First-principles data

Ga₃Sr₂ [Cmcm] was studied in r²SCAN, intrinsic part, bands filled at 300 K, where its r2SCAN spin Hall conductivity with spin polarization parallel to the spin current equals 30 ħ/e S/cm and its spin Hall conductivity (r2SCAN) equals 24 ħ/e S/cm. Within Meep, on r²SCAN, GaCdAg₆ [P4/mmm] is found to have an image contrast of the mask's dense lines of 95.8 % and a mask ΔBF between two pitches of 12.8 nm. Y₅Sb₄Te [Immm] was studied in r²SCAN+rVV10, where its mean atomic volume equals 29.4 Å^3/atom. Within r²SCANh, Ti₂La₃LiO₉ [P2₁/c] is found to have a high-frequency dielectric constant ε∞ of 4.73, a minimum optical phonon frequency at q = 0 of 65 cm⁻¹ and a highest optical phonon frequency for q → 0 including the nonanalytic term of 740 cm⁻¹. Within r²SCAN+U, RbCrUO6 [P21/c] is found to have a largest atomic magnetic moment of 0.80 μB, a Js of 0.00 T and a lowest energy among non-FM spin configurations, referenced to FM of -2 meV per magnetic atom. BeLiP [P4/nmm] was studied in r2SCAN, where its shear modulus equals 46 GPa and its E-modulus equals 112 GPa. W₃Ta₁₃ [Amm2] was studied in r²SCAN+rVV10, where its bulk modulus equals 222 GPa. MnBiO₃ [C2/c] (temperature: 300) was studied in HSE06 (remark: without scattering by spins), where its lattice thermal conductivity along the most conductive direction at room temperature from the Boltzmann transport equation with HSE06 equals 2.97 W/m-K, its direction-averaged LTC in the isotopically pure limit at room temperature (phonon BTE at the HSE06 level) equals 2.36 W/m-K, its HSE06 lattice thermal conductivity in the a direction at room temperature from the phonon BTE equals 2.73 W/m-K, its lattice contribution to the thermal conductivity along b at room temperature (Boltzmann transport, HSE06 hybrid functional) equals 2.00 W/m-K and its lattice thermal conductivity along the c axis at room temperature (BTE, HSE06) equals 2.15 W/m-K. Pb4Zr3TiO12 [Pm] was studied in HSE06, where its ΔEf equals -2.49 eV/atom. ordered Hg₀.₅Zn₀.₅Se₀.₅S₀.₅ [R3m] was studied in strained cells' stresses (r²SCAN+rVV10), where its longitudinal elastic modulus (AMSET input) equals 91 GPa. Within Boltzmann equation in PET-MAD, on a structure that the potential relaxed and DFT didn't, W₂Mg₂Li₂O₉ [P3̄c1] (temperature: 300) is found to have an isotropic average of the lattice thermal conductivity κl at room temperature from MLP-based BTE calculations of 2.96 W/m-K, a κL along the highest-κL direction (BTE, MLIP, 300 K) of 3.22 W/m-K, a smallest principal value of the MLIP-based BTE lattice thermal conductivity tensor at room temperature of 2.44 W/m-K, a lattice thermal conductivity anisotropy ratio κ_max/κ_min at room temperature (BTE, machine-learned potential) of 1.32, a κL,avg (300 K, isotopically pure, BTE, MLIP) of 3.02 W/m-K and a MLIP-BTE average phonon linewidth normalized by frequency at room temperature of 3.35 %. Sc3AlO6 [R-3] was studied in r²SCAN+rVV10, where its total magnetic moment per atom equals 0.00 μB/atom.